First-principles data

a-SiO2 slab with 4.1 surface OH per nm², reaction [C4H9O3P]H* + Hf(MeCp)2Me(OMe) → [C4H9O3P]Hf(MeCp)2(OMe)* + CH4 (Hf(MeCp)2Me(OMe) = methoxo(methyl)bis(methylcyclopentadienyl)hafnium) at a full inhibitor layer of butylphosphonic acid (bound by BuPO3H2 + OH* → PC4H10O3* + H2O; 3.4 per nm²), less one molecule per cell,, 1.45 nm² supercell, gas pressure 10 Pa | transition-state theory on optB88-vdW//r2SCAN+rVV10 (remark: not checked against measurements; from a constrained structure, not a true saddle; one patch of a glass that a learned potential made; the slab has a lower form; the true top may be higher; with estimated vibrations) | kB T² d ln k/dT for the reaction from the adsorbed state at 250 °C: 0.65 eV | log10 of the rate constant from the adsorbed state in s⁻¹ at 250 °C: 4.9 | log10 of the backward rate constant (s⁻¹) at 250 °C: -7.5 | log10 of the reaction probability per surface collision at 250 °C: -2.5